Simulation summary

cubic vanadium iridium germanide (V6IrGe) in Pm-3, Al_Ge center, 1 in 4 | GGA-PBEsol | density of states within about 0.4 eV of the Fermi energy: 1.016 states/eV per atom
monoclinic Cs4HCl2Br in P2/m, neutral Va_Cl center (site 2 of 2), 32-atom cell | sX-LDA | theoretical maximum bandgap in the neighbourhood of the Fermi energy: 2.503 eV | theoretical energy gap between occupied and unoccupied states: 0.587 eV | total spin magnetic moment of the cell: 1 μB | maximum site-projected spin moment: 0.008 μB
tetragonal intermetallic Pt2Ni3 in I4/mmm, (101) face, 5.3 Å film | HSE | theoretical band gap: 0.00 eV
cubic intermetallic TiRuRhZn in F-43m, (110) face, 6.4 Å film | HSE | work function φ: 4.50 eV